According to r2SCAN+rVV10, a Cl atom (bonded to Si, and to Ti of the surface; one of 2 alike) of intact adsorbed SiMe2Cl2 on bare (100) face of TiN (coverage = 0.86/nm2) (remark: partly dissociated, with a bond stretched by over 18%; at best metastable, as a reacted form is lower) has a chlorine–silicon bond length of 2.43 angstrom, a Cl–Ti bond length to the surface of 2.51 angstrom and a Δz above the uppermost heavy atom of the adsorbate-free surface of 2.4 angstrom.